Relaxed structures from a DFT study of gaseous Mn(OH)(hfac); name: (hexafluoroacetylacetonato)(hydroxo)manganese

They can include metastable forms and fragments. An ion may have rearranged or come apart. Learned potentials proposed many of the starting structures.

The neutral form of Mn(OH)(hfac) (5 C, 6 F, 2 H, 1 Mn and 3 O atoms, sextet), relaxed in ωB97X-D3(BJ):
17
pbc="F F F"
Mn 0.694 -2.163 0.958
O 1.25 -3.707 1.781
H 1.271 -4.603 1.442
F 0 3.194 1.056
C 0.336 2.114 1.779
F 1.585 2.287 2.229
F -0.489 2.049 2.835
C 0.243 0.802 0.963
O 0.625 -0.212 1.601
C -0.247 0.855 -0.351
C -0.37 -0.301 -1.131
C -0.939 -0.179 -2.564
F -2.065 -0.901 -2.667
F -0.052 -0.654 -3.45
F -1.226 1.087 -2.901
O -0.073 -1.483 -0.811
H -0.543 1.813 -0.77

The cation of Mn(OH)(hfac) (5 C, 6 F, 2 H, 1 Mn and 3 O atoms, charge +1, quintet), relaxed in ωB97X-D3(BJ):
17
pbc="F F F"
Mn 0.616 1.351 -1.759
O 1.688 2.034 -2.904
H 2.59 2.054 -3.253
F 1.362 -2.148 1.985
C 1.94 -1.483 0.988
F 2.412 -2.348 0.091
F 2.941 -0.746 1.467
C 0.922 -0.547 0.29
O 1.456 0.125 -0.671
C -0.404 -0.491 0.706
C -1.31 0.356 0.065
C -2.793 0.434 0.506
F -3.026 -0.381 1.531
F -3.067 1.688 0.863
F -3.562 0.086 -0.525
O -1.028 1.126 -0.917
H -0.736 -1.111 1.537

The anion of Mn(OH)(hfac) (5 C, 6 F, 2 H, 1 Mn and 3 O atoms, charge -1, quintet), relaxed in ωB97X-D3(BJ):
17
pbc="F F F"
Mn 0.678 -2.042 0.993
O 1.221 -3.725 1.716
H 1.157 -4.518 1.178
F -0.062 3.198 1.033
C 0.335 2.122 1.758
F 1.599 2.398 2.18
F -0.428 2.127 2.886
C 0.247 0.818 1.007
O 0.663 -0.211 1.717
C -0.244 0.799 -0.306
C -0.369 -0.342 -1.109
C -0.907 -0.22 -2.511
F -2.038 -0.955 -2.704
F -0.026 -0.669 -3.449
F -1.22 1.051 -2.868
O -0.056 -1.581 -0.784
H -0.551 1.751 -0.738

The neutral form of Mn(hfac) (5 C, 6 F, 1 H, 1 Mn and 2 O atoms, septet), relaxed in ωB97X-D3(BJ):
15
pbc="F F F"
Mn 3.039 0.199 -0.687
F -0.548 3.327 -0.675
C -0.885 2.125 -1.166
F -2.143 1.857 -0.781
F -0.869 2.197 -2.505
C 0.127 1.058 -0.684
O 1.309 1.289 -1.047
C -0.339 -0.021 0.079
C 0.538 -1.013 0.538
C -0.031 -2.186 1.372
F 0.578 -2.236 2.566
F -1.352 -2.076 1.584
F 0.191 -3.346 0.737
O 1.78 -1.086 0.352
H -1.397 -0.089 0.319

The cation of Mn(hfac) (5 C, 6 F, 1 H, 1 Mn and 2 O atoms, charge +1, sextet), relaxed in ωB97X-D3(BJ):
15
pbc="F F F"
Mn 2.836 0.193 -0.625
F -0.504 3.331 -0.699
C -0.881 2.141 -1.171
F -2.119 1.877 -0.758
F -0.861 2.17 -2.505
C 0.123 1.069 -0.681
O 1.326 1.309 -1.047
C -0.321 -0.019 0.075
C 0.535 -1.022 0.541
C -0.026 -2.204 1.37
F 0.583 -2.227 2.557
F -1.34 -2.091 1.553
F 0.231 -3.342 0.721
O 1.8 -1.095 0.359
H -1.382 -0.09 0.311

The anion of Mn(hfac) (5 C, 6 F, 1 H, 1 Mn and 2 O atoms, charge -1, sextet), relaxed in ωB97X-D3(BJ):
15
pbc="F F F"
Mn 2.915 0.183 -0.658
F -0.572 3.36 -0.701
C -0.863 2.11 -1.158
F -2.138 1.854 -0.766
F -0.902 2.225 -2.514
C 0.132 1.077 -0.694
O 1.365 1.334 -1.083
C -0.295 -0.016 0.071
C 0.545 -1.031 0.547
C -0.027 -2.167 1.357
F 0.543 -2.271 2.589
F -1.364 -2.066 1.569
F 0.17 -3.38 0.769
O 1.846 -1.131 0.361
H -1.355 -0.082 0.312
